Simulation summary

## OH-terminated amorphous InGaZnO₄ (6.9 OH nm⁻²), surface Ga atom (bonded to 3 O, and to C of the adsorbate; 2.2 Å below the adsorbate-free surface's top heavy atom) beside intact adsorbed CO, θ = 0.86 nm⁻²
PBEsol ΔSCF on r2SCAN+rVV10 geometries results
remark: its lab check passed, but had no case like this; one small patch, and a learned potential made the glass; the surface is metastable, as it has a lower form; its calibration, in a metal, may not carry over; at best metastable, as a reacted form is lower; a bond of the surface opens
core-level Ga 2p3/2 binding energy (from the vacuum level of the adsorbate-free surface, calibrated to one measured line): 1121.82 eV

## α-quartz SiO2 [P3221], interstitial F next to interstitial H, charge +1, spin 1/2, about C1 symmetry, nucleus: O with 2 Si at 1.69 to 1.81 Å, with the most spin
hybrid DFT (HSE06) results
remark: HSE06, which gave the structure, may spread the hole too far
principal ¹⁷O hyperfine value (smallest in size): 73.8 MHz
principal ¹⁷O hyperfine value (middle in size): 74.1 MHz
principal ¹⁷O hyperfine value (largest in size): -303 MHz
core-polarization part of the isotropic ¹⁷O hyperfine coupling: 105 MHz

## Mn impurity at the hcp Ru (10-12)[1-210] symmetric tilt GB, occupying Ru lattice sites, 5.84 solutes per nm²
DFT (PBEsol) results
remark: the functionals differ on the solute's moment
magnetic moment of the Mn solute: 0.00 μB

## a 2-atom W cluster on bare monoclinic HfO2(-111), lowest flat-lying form
r2SCAN+rVV10 results
shortest W-W distance within the cluster: 2.17 Å
shortest distance to a surface O atom: 2.01 Å
net Bader charge on the cluster: 0.46 e
net Hirshfeld spin moment on the cluster: 0.0 μB
adhesion energy against the free cluster frozen in this shape (positive if bound): 3.94 eV

## Cl2 adsorbed on Si(111), with one H on each top Si atom, coverage 0.87 per nm², intact
ωB97M-V//r2SCAN+rVV10 results
remark: not checked against measurements; at best metastable, as a reacted form is lower in r2SCAN+rVV10
adsorption energy (negative if bound): -0.14 eV